Formula & Space group & Theory & Density of states within about 0.2 eV of the Fermi level [states/eV per atom] & Largest spin moment on one atom [μB] \\
\hline
NaAc₂FeSe₆ & Fm-3m & r2SCAN meta-GGA & 0.409 & 2.963 \\